Calculated properties

DFT-LDA run on perovskite phase of GdScO₃, (111) film at 0% biaxial strain, space group Pnma, pseudocubic axes a ≤ b ≤ c, single domain at 0 K and fixed strain (remark: not checked against measurements; functionals give different space groups) finished: lowest principal static permittivity = 22.4, middle principal static permittivity = 28.4, highest principal static permittivity = 29.6
DFT-LDA run on 8-formula-unit SrZrO₃ perovskite supercell with 1 Sc substituted for Zr and 1 F for O, stress-free P1 cell, most stable ordering found, pseudocubic frame with a ≤ b ≤ c, single-domain state at 0 K, strain held fixed (remark: the same calculation in r2SCAN+rVV10 missed its lab check) finished: lowest principal static permittivity = 26.8, middle principal static permittivity = 29.6, highest principal static permittivity = 31.9